DFT results

When ZnAlInTiO6 in R3 is calculated with mBEEF, the hole effective mass (harmonic mean over directions) is 1.763 m_e.
When VS2 (vanadium sulfide) in P63/mmc is calculated with rVV10, the mean density of states in a window of roughly ±0.4 eV centred on EF is 0.550 states/eV per atom, the spin polarization ratio near the Fermi energy is -10.80 % and the largest on-site spin moment is 0.735 μ_B.